First-principles data

compound	symmetry	functional	Co orbital moment for magnetization along the c axis [μB]	Co orbital moment for magnetization along the b axis [μB]
Ti$_4$Fe$_3$Co	No. 47	r²SCAN + SOC	0.038	0.038